interstitial C at the asymmetric 40.5° grain boundary (5 -14 3)/(-5 -13 6) (Σ23) in bcc Mo, site ranked 1 of 82 from the most stable by a learned potential, 0.66 solute atoms per nm²
functional: r2SCAN meta-GGA
remark: not checked against measurements
binding energy relative to the solute's most stable bulk Mo site, negative when bound: -2.64 eV